Formula & Symmetry & Case & Method & Remark & Result \\
\hline
ZnMoN$_2$ & P6$_3$mc & - & r²SCAN+SOC & - & heat of formation -0.43 eV/atom \\
HfAt$_4$ & P-1 & Hf-site vanadium, 1 in 6 & rVV10 & - & total spin moment m$_s$ of the cell 1 Bohr magnetons; maximum atom-resolved spin moment 1.462 Bohr magnetons \\
Sc2PdCu2 & I4/mmm & (100) surface, 9.9 Å film & DFT-HSE06 & doubtful: it includes the strain energy of another functional's geometry & E$_{surf}$ 1.66 J/m2 \\
TaWN & P31m & $\mathrm{S_{N}}$ center (site 2 of 2), 1 in 9 & DFT-PBEsol & - & electronic DOS in a window of about ±0.4 eV centered on the Fermi energy 0.498 states/eV per atom \\
Ti$_3$Al$_2$ & R-3m & $\mathrm{Ta_{Ti}}$ center (next to 6 Al and 8 Ti), 1 in 21 & DFT-r2SCAN & - & unit cell dimension a 4.483 angstrom; lattice parameter c 14.22 angstrom; mean distance between the dopant and its 14 nearest neighbours 2.979 angstrom; per-atom volume change ΔV/V$_0$ -0.044 % \\
B2 RuSi & - & $\mathrm{As_{Ru}}$ center, 1 in 16 & DFT-r2SCAN & - & unit cell dimension a 2.935 angstrom; mean distance between the dopant and its 8 nearest neighbours 2.630 angstrom; per-atom volume change ΔV/V$_0$ 1.951 % \\
ordered Mg$_{0.5}$Hg$_{0.5}$O & R-3m & $\mathrm{Ca_{Mg}}$ center, 1 in 13 & DD-r²SCANH & - & calculated largest gap near E$_F$ 4.247 eV; calculated energy gap between occupied and unoccupied states 4.247 eV \\
CsCdBiBr6 & P312 & (11-20) surface, 14.5 Å film & DFT-HSE06 & - & calculated electronic band gap 4.23 eV \\
1T-Li$_2$NiO$_2$ & - & - & DFT-r2SCAN & - & magnetic moment per atom 0.40 Bohr magnetons per atom \\
Au$_8$InSn$_2$(001) & C2/m & 19.3 Å film & DFT-PBEsol & doubtful: the cells may differ in a second way, such as a distortion that only some of them made, so their differences needn't come from the stated change & E$_{surf}$ 0.62 J/m2 \\
ordered Ge$_{0.5}$SiSn$_{0.5}$C & P6$_3$mc & $\mathrm{As_{Sn}}$ center, 1 in 8 & DFT (LDA) & - & electronic DOS in a window of about ±0.4 eV centered on the Fermi energy 0.161 states/eV per atom \\
PtNi$_2$Cu$_3$ & R-3m & - & MACE-MPA-0 (machine-learned potential) & - & bulk modulus B$_0$ 163 GPa \\
Sr$_2$Cu$_4$InGe$_3$ & P-4m2 & $\mathrm{Vac_{Cu}}$[0] center (site 1 of 3), 30-atom cell, from the pure elements & DFT-PBEsol & doubtful & E$_f$ 0.98 eV \\
TiSnSe$_2$Te$_2$ & P2/m & atomically thin sheet, 2 layers & r²SCAN+rVV10 & - & work function 5.49 eV \\
MgPt2Si2 & C2/m & (100) surface, 9.9 Å film & DFT-HSE06 & - & calculated electronic band gap 0.00 eV \\
WCoNi$_2$ & I4/mmm & - & DFT-HSE06 & - & average electron speed at the Fermi level 4.526 10⁵ m/s \\
B1 AlN & - & $\mathrm{Ge_{N}}$ center, 1 in 27 & DFT-r2SCAN & - & substitutional energy 12.17 eV \\
Ru$_3$GaAl$_2$(010) & Cmmm & 19.0 Å film & DFT-r2SCAN & - & work function 4.81 eV \\
ordered InGaS$_{1.5}$Te$_{1.5}$ & - & $\mathrm{Se_{S}}$ center (site 1 of 3) in a sheet, 1 in 6 & DFT-PBEsol & - & calculated energy gap between occupied and unoccupied states 0.076 eV \\
1T-NbSe$_2$ & P-3m1 & $\mathrm{Pb_{Nb}}$ center, 25% Pb & GFN1-xTB (tight binding) & doubtful: it relaxed to a cell whose proportions differ from the given one's by over 8% & electronic DOS in a window of about ±0.4 eV centered on the Fermi energy 1.212 states/eV per atom \\
CaLaRh$_2$Sn$_4$ & P-1 & - & DFT-HSE06 & - & V/N 22.7 Å³ per atom \\
YSc5S6 & C2/m & neutral N interstitial, 36-atom cell & r²SCAN+rVV10 & - & electronic DOS in a window of about ±0.4 eV centered on the Fermi energy 0.457 states/eV per atom \\
Ca$_6$Pd$_5$ & C2/m & $\mathrm{Au_{Pd}}$ center (site 1 of 3), 1 in 15 & DFT-HSE06 & - & substitutional energy 0.03 eV \\
La6As2SeS3 & C2/m & neutral S vacancy (site 1 of 2), 36-atom cell & DFT (LDA) & - & electronic DOS in a window of about ±0.4 eV centered on the Fermi energy 0.448 states/eV per atom \\
CdHg$_2$STe$_2$ & Cmc2$_1$ & - & PET-OMat-S (machine-learned potential) & - & arithmetic mean of the Voigt and Reuss shear moduli 13.27 GPa; VRH Young's modulus 35.63 GPa; polycrystalline Poisson's ratio ν (Hill average) 0.343; aggregate compressional wave velocity V$_P$ 2.872 km s⁻¹; polycrystalline shear wave velocity 1.406 km s⁻¹; θ$_D$ from elastic constants 146.5 K \\
Nb$_5$Ir$_7$ & Pmm2 & - & MS0 & - & electronic DOS in a window of about ±0.4 eV centered on the Fermi energy 0.776 states/eV per atom \\
AlOCl & Pca2$_1$ & atomically thin sheet, 2 layers & rVV10 & - & calculated lowest direct band-gap energy E$_{dir}$ 3.939 eV \\
Y6MoO12 & R-3 & La substituting for Y, 8.33% La & DFT-HSE06 & - & unit cell dimension a 9.770 angstrom; lattice parameter c 9.363 angstrom; mean distance between the dopant and its 7 nearest neighbours 2.442 angstrom; per-atom volume change ΔV/V$_0$ 1.588 % \\
Cd$_6$HgTe$_7$ & R3m & $\mathrm{Vac_{Cd}}$[0] center (site 5 of 6), 42-atom cell, from the pure elements & vdW-DF-cx & doubtful: it includes the strain energy of another functional's geometry & E$_f$ 2.41 eV \\
TiCo$_2$Al$_3$ & P4/mmm & $\mathrm{Zn_{Al}}$ center (8-fold site), 1 in 12 & DFT-r2SCAN & - & electronic DOS in a window of about ±0.4 eV centered on the Fermi energy 0.549 states/eV per atom \\
Sc$_5$SbTe$_5$ & P-1 & $\mathrm{Te_{Sc}}$[0] center (site 2 of 3), 33-atom cell & DFT (LDA) & - & electronic DOS in a window of about ±0.4 eV centered on the Fermi energy 0.332 states/eV per atom \\
Os$_2$PO$_5$ & I4$_1$/amd & - & DFT-HSE06 & - & electronic DOS in a window of about ±0.4 eV centered on the Fermi energy 0.042 states/eV per atom \\